{"formula": "Sr2Cu2ZnO2S2", "sg": "I4/mmm", "case": "(100) surface, 7.9 Å film", "xc": "HSE06", "surface energy per unit area [J/m2]": 0.80}